short-circuited metal-insulator-metal stack (metal: Mo(110), insulator: wurtzite Al0.67Sc0.33N(0001)), 8 cation planes thick, ordered alloy with zigzag chains of the rarer cation, bcc Mo strained to fit the film, single domain, with Ga in place of all the outermost cations at its top interface, polarized toward the top interface, at the interface that the polarization points away from / r2SCAN+rVV10 (remark: not checked against measurements) / surface density of contacts between the film's Sc and the electrode's Mo: 15.7 per nm² / smallest interatomic separation between film-side Sc and electrode-side Mo: 2.75 Å / average length of interfacial contacts between Sc atoms of the film and Mo atoms of the electrode: 3.29 Å